Simulation summary

Cu₃AlTe₄ [I-42m] was studied in PET-OMAD-S (machine-learned potential), where its formation energy equals -0.1 eV per atom.

LuNi₂Ge₂ [I4/mmm] was studied in GGA-PBEsol, where its formation energy equals -0.7 eV per atom.

Within MACE-MPA-0 (machine-learned potential), Sc2SbSe [R-3m] is found to have a formation energy of -1.3 eV per atom.

Within vdW-DF2, Ti₆InGaN₂ [P4/mmm] is found to have a formation energy of -0.8 eV per atom.

Within GGA-PBEsol, Ca2Ni2O5 [P4/mmm] is found to have a formation energy of -1.8 eV per atom.

Co₃GaAl₂ [I4/mmm] (I4/mmm-type order, 67% pairs of dissimilar atoms) was studied in SevenNet-0 (machine-learned potential), where its formation energy equals -0.5 eV per atom.

BaSrTa₂O₆ [P4/mmm] was studied in GGA-PBEsol, where its formation energy equals -3.0 eV per atom.

Sc₃TeS₂ [P-3m1] was studied in r2SCAN+D3(BJ), where its formation energy equals -1.7 eV per atom.

Ir₂HgGa [Fm-3m] was studied in PET-MAD-S 1.6 (machine-learned potential), where its formation energy equals 0.2 eV per atom.

Within BEEF-vdW, Zr3NbSi2 [Cmcm] is found to have a formation energy of -0.7 eV per atom.

Within SevenNet-0 (machine-learned potential), Ir₅NiCu₄ [P3m1] is found to have a formation energy of 0.1 eV per atom.

CdSbP [C2] was studied in BEEF-vdW, where its formation energy equals 0.0 eV per atom.